{"formula": "Al₁₇O₂₁N₃", "sg": "P1", "xc": "r²SCAN", "D_calc [g/cm^3]": 3.70, "decomposition energy (negative if stable) [meV per atom]": 52, "E_coh per atom [eV/atom]": 6.31}
{"formula": "perovskite calcium metaplumbate", "xc": "r2SCAN+rVV10", "modulus of rigidity (G) [GPa]": 59, "E-modulus [GPa]": 154}
{"formula": "wolframite-type scandium orthotantalate", "sg": "P2/c", "xc": "r²SCAN", "D_calc [g/cm^3]": 6.89, "decomposition energy (negative if stable) [meV per atom]": -72, "E_coh per atom [eV/atom]": 7.35}
{"formula": "LuZn₃N₃", "sg": "P6₃/mmc", "xc": "DD-RSH-CAM with spin-orbit coupling", "computed VBM–CBM gap [eV]": 1.9}
{"formula": "LuGG garnet", "case": "Cuᵢ", "xc": "r2SCAN, against HSE06's band edges", "donor ionisation energy (EC − ED) [eV]": 0.35, "ionisation energy of the defect's deepest level with respect to the closer band edge [eV]": 1.83, "acceptor level above the VBM [eV]": 4.86}
{"formula": "ZrTi₂O", "sg": "Cc", "case": "v_{O}⁰, O-rich regime", "xc": "r²SCAN", "formation enthalpy [eV]": 6.1}
{"formula": "Zn₂NCl", "sg": "Pna2₁", "xc": "r²SCAN", "volume per atom [Å³ per atom]": 17}
{"formula": "HfW₁₇Se₃₆", "sg": "P6̄m2", "xc": "HSE06+D3", "volume per atom [Å³ per atom]": 19}